At the r²SCAN level, the (001) surface plane of scandium bismuth telluride Sc3BiTe2 (Immm) (12.4 Å thick film) shows an average nearest-neighbor distance ⟨dNN⟩ of 2.911 Å, a slab thickness d between the centres of the outermost atoms of 10.84 Å and a closest atom–atom distance of 2.830 Å.